Computed values

| formula | case | theory | remark | outward E_kin of ZnCl2 after escape (estimate for 6.541 eV recoil) [eV] | outward E_kin of ZnCl2 after escape (estimate for 6.932 eV recoil) [eV] | outward E_kin of ZnCl2 after escape (estimate for 10.21 eV recoil) [eV] |
|---|---|---|---|---|---|---|
| (10-10) surface of wurtzite ZnO, originally clean, then Cl-substituted (O replaced by 2 Cl, 1.5 per nm²) | recoil ejection of ZnCl from the surface, outward-normal kick to the whole ZnCl group incl. shared ligands, 2 Zn-O, 1 Zn-Cl and 2 Cl-Zn bonds to the surface, Zn 2.85 Å below the highest atom, 1.34 nm² cell, 0 K | r2SCAN molecular dynamics | not checked against measurements | 0.20 | 0.57 | 3.46 |